Simulation summary

clean α-Al2O3(0001), surface Al atom (bonded to 3 O, and to 2 Cl of the adsorbate; 0.5 Å above the adsorbate-free surface's top heavy atom) beside reacted Si2Cl6 (split into Cl5Si2 (on Al and O) and Cl (on Al)), adsorbed at a surface density of 0.73 × 10¹⁴ per cm²; HSE06 ΔSCF on r2SCAN+rVV10 geometries (remark: its lab check passed, but had no case like this; other products may be lower); aluminum 2p3/2 core-electron binding energy shift (ΔCEBE) from the same level in the substrate: 0.68 eV
polar o-HfO2 with 25% of the cations replaced by Zr, fully relaxed, single Hf24Zr8O64 SQS; r2SCAN; εr^S (static, mean): 22.6; κ along the long axis a (static, fixed strain): 19.8; ε22^S (static): 24.7; static dielectric tensor component ε33 at fixed strain, with 3 along the polar axis c: 23.2
gas-phase reaction Si(OMe)3(OiPr) → Si(OH)(OMe)3 + propene; ωB97M-V//PBE0-D3(BJ) (remark: not checked against measurements); ΔH‡_298K for a single step: 246.6 kJ mol⁻¹; one-step free-energy barrier, ΔG‡, at T = 298 K and p = 1 bar: 245 kJ mol⁻¹; one-step free-energy barrier, ΔG‡, at T = 500 K and p = 1 bar: 244 kJ mol⁻¹; one-step free-energy barrier, ΔG‡, at T = 700 K and p = 1 bar: 243 kJ mol⁻¹
first transition state in the aqueous cleavage of the Si-Si bond of Si(GeH3)(SiH3)(OH)-SiH3 (a cluster model of SiGe) by water, 3 further explicit waters, in pure water, direct path with no adduct; at this point: Si-O forms, Si-Si breaks and H transfer; ωB97M-V/SMD//B3LYP-D4; Si(central)–Si(leaving) Wiberg index: 0.10; IAO partial charge of the central Si: 1.05 e; net atomic charge of the leaving Si from IAO population analysis: -0.28 e; Si-O Wiberg bond order (forming bond): 0.70
isolated Ti adatom on an unsupported 1T-SnSe2 monolayer; HSE06 (remark: depends on the cell's size; the same atoms are lower as another defect; not checked against measurements); neutral formation energy referenced to hcp Ti: -0.71 eV
W(110) (clean surface), reaction Ru(tmm)(CO)3 → C7H5O3Ru* + H* (by C-H scission; Ru(tmm)(CO)3 = tricarbonyl(trimethylenemethane)ruthenium) at a full inhibitor layer of trimethoxy(propyl)silane (bound by Si(nPr)(OMe)3 → SiC5H13O2* + CH2O* + ½ H2; 2.0 per nm²), 1.48 nm² surface unit cell, gas-phase pressure of 10 Pa; transition-state theory on optB88-vdW//r2SCAN+rVV10 (remark: not checked against measurements; an unconfirmed saddle; assumes that the H is carried off; the inhibitors move aside, over an unknown barrier; with estimated vibrations); log10 of the net rate per site in s⁻¹ at 150 °C, ignoring competing reactions: -14.5; log10 of the net rate per site in s⁻¹ at 250 °C, ignoring competing reactions: -12.4; log10 of the net rate per site in s⁻¹ at 350 °C, ignoring competing reactions: -10.9
CH3C(CH2)NCH* → CH2C(CH2)NCH* + H* on the Si-terminated CoSi2(111) surface; rev-vdW-DF2 (remark: not checked against measurements); energy of reaction with all species adsorbed separately: 0.09 eV
Mo(110) (clean surface), reaction [C5H7O2]* + Ru(EtCp)2 → EtCp* + [C5H7O2]Ru(EtCp)* (Ru(EtCp)2 = bis(ethylcyclopentadienyl)ruthenium) at a full inhibitor layer of acetylacetone (enol) (bound by Hacac → C5H7O2* + ½ H2; 3.3 per nm²), 1.54 nm² surface unit cell; optB88-vdW//r2SCAN+rVV10 (remark: not checked against measurements; from a constrained structure, not a true saddle); ETS relative to the separated reactants: 4.56 eV; surface reaction barrier starting from the adsorbed state: 5.38 eV
Si at a Ni site of the [001] Σ5 (310) symmetric tilt grain boundary in C1 (CaF2-type) NiSi2, one antisite atom per 0.92 nm²; r2SCAN (remark: not checked against measurements; the fracture surfaces are metastable; the cut leaves faces that lie above the crystal's plain ones); Rice-Wang change in cleavage energy per antisite atom, negative when the antisite atom embrittles, with the atom at its minimum-energy site on either fracture surface: -1.02 eV; ΔW_sep, antisite at its most stable fracture-surface site (either surface), per unit area: -0.18 J/m^2; fracture-surface segregation energy of an antisite atom in NiSi2, from a bulk substitutional site to its most stable site on either fracture surface, negative if bound: -2.63 eV
interstitial O in amorphous InGaZnO4, at a site where it rests at charge 0 as a peroxide ion, with O bonded to Ga at 1.91 Å, In at 2.63 Å, and O bonded to In at 2.17 Å, In at 2.24 Å; HISS (remark: a learned potential made the glass; not checked against measurements, and a related check on crystals missed; a single hole may be bound too weakly; one site in one model; includes a lasting rearrangement of the glass; a lower form of another sort isn't counted); correlation energy U including structural relaxation: -1.14 eV
the gas-phase dissociation SnCl2(NH2)2 → SnCl(NH2)2 + Cl; PBE0-D3(BJ)//ωB97X-D3(BJ) (remark: not checked against measurements); 0 K bond dissociation energy: 3.70 eV
surface reaction Al(CH3CH(CH2)CH3)3(ads) + IrCl(CO)3(ads) → Al(CH3CH(CH2)CH3)3Cl(ads) + Ir(CO)3(ads) on Al/Ir-terminated IrAl(110); harmonic transition-state theory on r2SCAN+rVV10//rev-vdW-DF2 (remark: the same calculation in rev-vdW-DF2 missed its lab check on barriers; only an estimate, as no saddle converged); log10 of the forward reaction rate per site in s⁻¹ at unit coverages and 200 °C: 9.3; log10 of the forward reaction rate per site in s⁻¹ at unit coverages and 300 °C: 9.8; log10 of the forward reaction rate per site in s⁻¹ at unit coverages and 400 °C: 10.2
aqueous reaction H2O + [BF(OH)2(OSiH3)]⁻ → [BF(OH)3]⁻ + SiH3(OH), 1 molar in pure water, molecules treated as undissociated, explicit solvent omitted; LC-ωPBE-D3(BJ)/SMD//B3LYP-D4 (remark: checked against only a few measurements); Gibbs free energy of reaction at 25 °C: 6.5 kJ mol⁻¹
OsAl in Pm-3m, no. 221, randomly distributed Al_Os substitutional defects, concentration 12% on the osmium sublattice, 6.1 per 100 sites overall; LDA on PBEsol geometries; electronic density of states at the Fermi energy, N(EF): 0.55 states/(eV atom)
gas-phase reaction NbCl4(NCO) → NbCl4 + NCO; ωB97M-V//PBE0-D3(BJ) (remark: not checked against measurements); enthalpy of bond dissociation at 298 K: 287.4 kJ mol⁻¹; Gibbs free energy of reaction at 298 K and 1 bar: 235 kJ mol⁻¹; Gibbs free energy of reaction at 500 K and 1 bar: 198 kJ mol⁻¹; Gibbs free energy of reaction at 700 K and 1 bar: 162 kJ mol⁻¹
interstitial H in a stack of orthorhombic Hf0.5Zr0.5O2 between W(001) electrodes with 6.0 more O per nm², 3.1 Å inside the electrode from interface 2, 7.5×10¹³ per cm²; LAK (remark: one site in one model; only its sign was checked against measurements); electron injection barrier shift (positive = EWF increase): -0.01 eV